Task: estimate the DFT-PBEsol result for LiTb₂Ir₂ [Immm, no. 71].
Answer: f → unoccupied band transition energy within Hubbard-I 1.9 eV

Q: What does DFT-PBEsol give for Tm₂BeB₃C₂ [Pmc2₁, no. 26]?
A: The f → unoccupied band transition energy within Hubbard-I is 4.4 eV.

Task: estimate the DFT-PBEsol result for CaTm₅MgS₈ [Immm, no. 71].
Answer: f → unoccupied band transition energy within Hubbard-I 5.8 eV